Simulation summary

InNH$_5$OF$_4$ (space group P-1, #2), neutral F monovacancy (site 1 of 4), supercell of 24 atoms by LDA (remark: doubtful: the moment doesn't fit the electron count, so bands are partly filled on this k-mesh) => net magnetic moment of the simulation cell (spin only) 0.784 Bohr magnetons, maximum spin magnetic moment on a single atom 0.084 Bohr magnetons
Hg$_3$Zn$_5$FeSe$_9$ (space group P31m, #157), intermediate defect pair by PBEsol (remark: doubtful: the moment doesn't fit the electron count, so bands are partly filled on this k-mesh) => net magnetic moment of the simulation cell (spin only) 8.222 Bohr magnetons, maximum spin magnetic moment on a single atom 3.237 Bohr magnetons